Crystal, Functional, Valence offset (film less substrate) [eV], Conduction offset (film less substrate) [eV]
"cubic Cu3VS4 (110) on top of wolframite indium niobate (010), lattice match 2", r2SCAN+rVV10 with HSE06 band edges, 2.58, -0.283
hexagonal aluminum nitride (11-20) on top of trigonal CaCd2P2 (0001), r2SCAN+rVV10 with HSE06 band edges, -2.00, 2.03
rhombohedral RbLuS2 (10-14) on top of cubic germanium (110), r2SCAN+rVV10 with HSE06 band edges, -1.92, 0.638
orthorhombic zinc orthostannate (001) [spinel (100)] on top of cubic strontium titanate (100), r2SCAN+rVV10 with HSE06 band edges, 0.381, -0.138